Formula  Space group  System  Theory  Remark  ΔE relative to the R3 ordered structure (25% unlike pairs) [meV/atom]
Al1 Ga1 In2 S6  R3  R3 site ordering, fraction of unlike pairs = 50%  PBEsol  -  10.60
Li2TaNbO6  R3  R3 order with 12% unlike pairs  revPBE  doubtful: it includes the strain energy of another functional's geometry  114.6
Ge1 Mg2 O6 Si1  R3  R3 site ordering, fraction of unlike pairs = 12%  r2SCAN  doubtful: it includes the strain energy of another functional's geometry  126.7